Hf0.5Zr0.5O2 with the monoclinic P21/c structure and dual cation substitution by Ge (3.12%) and Ce (3.12%) (zero pressure, one Hf15Zr15GeCeO64 SQS) was studied in r2SCAN+rVV10 (remark: not checked against measurements), where its direction-averaged optical permittivity equals 4.77. The ligand transfer O* + GeF4 → O-GeF3* + F*, which hands F to a top Hf atom (originally bonded to 6 O) on bare monoclinic HfO2(-111) (1.31 nm² cell) was studied in ωB97M-V//r2SCAN+rVV10 (remark: not checked against measurements), where its adsorption energy E_ads prior to reaction, with negative values for exothermic adsorption equals -2.85 eV and its reaction energy ΔEr from the isolated reactants to the product equals -2.76 eV. Within HSE06 ΔSCF on r2SCAN+rVV10 geometries, a Si atom (in Cl4H3N2Si2; bonded to N, Cl and Si, and to N of the surface) of the adsorbed product of the step N-Si(SiCl3)Cl2* + N2H4 → N-Si(SiCl3)Cl(NHNH2)* + HCl (earlier: Si2Cl6 binds at N-H and loses Cl as HCl; SiCl3 = trichlorosilyl) on NH2/NH-terminated β-Si3N4(0001) with 6.0 NH2 nm⁻² and 6.0 NH nm⁻² (adsorbate coverage of 0.67 per nm²) (remark: its lab check passed, but had no case like this; the product may have lower forms) is found to have a Si 2p3/2 binding energy (referenced to the vacuum level of the adsorbate-free surface, calibrated to one measured line) of 106.09 eV and a Si 2p3/2 BE shift from the substrate signal of 1.41 eV. Within HSE06 on r2SCAN geometries, an O atom (bonded to 3 Ga; 3.04 Å from the defect) at an O vacancy (charge 0; the missing O was bonded to 4 Ga; nearest metals Ga at 1.5 Å, Ga at 2.0 Å, Ga at 2.3 Å, Ga at 2.4 Å and Ga at 3.3 Å) in In-Ga-O in the amorphous phase (In:Ga at. ratio 1:5) (remark: such values missed their lab check; a learned potential made the glass) is found to have a ¹⁷O quadrupole coupling constant (C_Q) of 4.74 MHz. Within r2SCAN, Ni diffusion by exchange with a vacancy in MoC in P-6m2 (substitutional on the Mo site, paired with V_Mo) (remark: not checked against measurements) is found to have an impurity–vacancy binding energy (positive if attractive) of 0.47 eV. Within r2SCAN+rVV10 on r2SCAN geometries, an extra Rh atom in amorphous SiOₓ with x = 1.5 (charge +1, Fermi level at mid-gap, mean over cells' lowest sites) (remark: not checked against measurements; the glass is a bond-switching model; the glass settled further in some cells) is found to have a solution energy with bulk rhodium as the reference state of 1.79 eV and an incorporation energy relative to an isolated Rh atom of -4.00 eV. Within r2SCAN+rVV10, monoclinic P21/c HfO2 with 3.12% cation-site Be doping and 1.56% of O sites vacant for charge compensation (epitaxially strained to the (111) plane of the polar phase at -2% biaxial strain, in its own lowest-energy orientation, single Hf31BeO63 SQS) (remark: not checked against measurements; the monoclinic phase is strongly distorted) is found to have a calculated energy band gap (counting any defect levels) of 4.67 eV. an interstitial H atom near the interface of a Si3N4 layer on Si(111) (1.3 Å inside a-Si3N4 from interface 2, N coordination number 1 (q = +1) and 1 (q = -1)) was studied in TASK (remark: one site in one model; its rebonding leaves an atom further out short of a bond; the H stays a proton, with its electrons on the stack's own atoms; not converged with the cell's size; the same calculation in HSE06 missed its lab check), where its E(0/-1) − EV, with EV of Si equals 0.86 eV. the gas-phase ligand exchange Mo(CH2CHCH2)Cp(CO)2 + SiCl4 → MoCpCl(CO)2 + SiCl3CH2CHCH2 was studied in transition-state theory with Eckart tunneling on PBE0-D3(BJ)//ωB97X-D3(BJ) (remark: not checked against measurements; part of the path wasn't followed, so the barrier may be higher), where its base-10 logarithm of the limiting high-pressure rate constant k∞ in cm³ molecule⁻¹ s⁻¹ at 100 °C equals -38.3, its base-10 logarithm of the limiting high-pressure rate constant k∞ in cm³ molecule⁻¹ s⁻¹ at 200 °C equals -33.5, its base-10 logarithm of the limiting high-pressure rate constant k∞ in cm³ molecule⁻¹ s⁻¹ at 300 °C equals -30.3 and its base-10 logarithm of the limiting high-pressure rate constant k∞ in cm³ molecule⁻¹ s⁻¹ at 400 °C equals -28.1. Within PBEsol ΔSCF on r2SCAN geometries, a P_Si-P_Si pair in sinoite (Si2N2O) (charge -2, atom: N with 1 P at 1.53 Å and 1 Si at 1.65 Å, 1.5 Å from the defect) (remark: such values missed their lab check) is found to have a N 1s binding energy shift with respect to the pristine bulk of -2.45 eV. Within HSE06, a Cu_i-La_Al pair in α-Al2O3 in R-3c (charge 0, spin 1/2, about C1 symmetry, nucleus: Al with 5 O at 1.81 to 1.99 Å and 1 Cu at 2.17 Å, 2.17 Å from the atom with the most spin) (remark: this charge is never the stable one; the isotropic part lacks core polarization) is found to have an isotropic hyperfine parameter a for ²⁷Al of 549 MHz and a ²⁷Al anisotropic hyperfine constant b (A∥ = a + 2b) of 25.8 MHz. An O atom (neighbours Zn at 1.98 Å (which has 4 O), In at 2.10 Å (5 O), Zn at 2.12 Å (5 O), In at 2.23 Å (5 O)) in In-Zn-O in the amorphous phase (In:Zn at. ratio 1:2) (quenched structure 4, no defects, broadening of 1 eV, energy axis shifted so the ZnO peak matches experiment) was studied in r2SCAN with a full core hole (remark: such values missed their lab check; a learned potential made the glass), where its O K-edge XANES onset energy at σ = 0.25 Mb equals 531.51 eV, its O K-edge XAS centroid (528–548 eV) equals 538.46 eV, its energy of the 1st of 4 peaks in the oxygen K-edge X-ray absorption spectrum equals 534.0 eV, its O K-edge XAS peak position (peak 2 of 4) equals 537.0 eV, its O K-edge absorption peak energy (3rd of 4 peaks) equals 541.9 eV and its position of the 4th of 4 absorption peaks at the O K edge equals 544.8 eV.